DFT results

Compound  Symmetry  Functional  Result
InSiPS  P63mc, #186  HSE06 with spin-orbit coupling where it matters, at 300 K  electron density-of-states effective mass (HSE06) 2.31 mₑ
Ba3Th3Au6Sb8  R3, #146  r2SCAN+rVV10  net spin moment 0.00 μB per atom